First-principles data

According to transition-state theory on r2SCAN+rVV10, the reaction [C4H9S]* + Y(MeCp)3 → MeCp* + [C4H9S]Y(MeCp)2 (Y(MeCp)3 = tris(methylcyclopentadienyl)yttrium) at a full inhibitor layer of butanethiol (bound by BuSH + OH* → C4H9S* + H2O; 3.3 per nm²), less one molecule per cell, on amorphous HfO2 with 6.7 OH per nm² (1.19 nm² cell, gas at 10 Pa) (remark: not checked against measurements; from a constrained structure, not a true saddle; one patch of a glass that a learned potential made; the constraint may raise the top; the products lie above the transition state; the separated products may be too high; with estimated vibrations) has a log10 of the net rate per site in s⁻¹, ignoring competing reactions (150 °C) of -17.7, a log10 of the net rate per site in s⁻¹, ignoring competing reactions (250 °C) of -12.6 and a log10 of the net rate per site in s⁻¹, ignoring competing reactions (350 °C) of -10.8.